## Pt2SSe2Te (P2_1)
rev-vdW-DF2 results
remark: doubtful
harmonic mean of the directional hole effective masses: 0.849 m_e

## NaLiReI6 (P312)
r2SCAN results
remark: not the ground state
net magnetization: 0.33 μB/atom